Crystal & System & Method & Remark & Barrier height from the adsorbed reactant to the transition state [eV] \\
\hline
reaction Ir(CH2CHCHCH2)(Cp)* → Ir(CH2CHCHCH2)* + (Cp)* on Ir(211) precovered with 7.7 NH per nm² & 1.82 nm² cell & r2SCAN+rVV10//rev-vdW-DF2 & the same calculation in rev-vdW-DF2 missed its lab check on clean surfaces' barriers & 1.00 \\